Simulation summary

With optB88-vdW//rev-vdW-DF2, we obtain for the reaction Ta(CH3)2Cl2* → Ta(CH3)Cl2* + CH3* on N-terminated ε-TaN(10-11) (remark: the same calculation in rev-vdW-DF2 missed its lab check; an earlier saddle may be higher) a transition-state energy relative to the adsorbed reactant of 0.25 eV.
With RPBE//rev-vdW-DF2, we obtain for the elementary step cyclo[C(CH2CH3)CH(O)CHCHCH]* → (EtCp)* + O* over Rh(100) a transition-state energy relative to the adsorbed reactant of 0.72 eV.
With RPBE//rev-vdW-DF2, we obtain for the reaction AlH(CH3)2* → Al(CH3)2* + H* on Al/Ni-terminated NiAl(110) precovered with 7.5 CH3 per nm² (0.94 nm² cell) (remark: the layer rearranges into a lower form than its reference; an adsorbed state may be short-lived; the layer has a lower arrangement that the search missed; counts from the reactant's rearranged layer; the top may be too high, as its layer is in a higher form than the reactant's; the reactant is unbound in this method, so this means little) a transition-state energy relative to the adsorbed reactant of 0.28 eV.
With r2SCAN+rVV10//rev-vdW-DF2, we obtain for dissociation of adsorbed N2H4 into 2 adsorbed NH2 on Ru(0001) at a Cl precoverage of 5.9 nm⁻² (1.02 nm² cell) (remark: the same calculation in rev-vdW-DF2 missed its lab check on clean surfaces' barriers) a transition-state energy relative to the adsorbed reactant of 0.62 eV, a reverse reaction barrier with respect to separately adsorbed products of 1.72 eV and a ΔΔE_TS (covered − clean, each vs. gas phase) of 0.10 eV.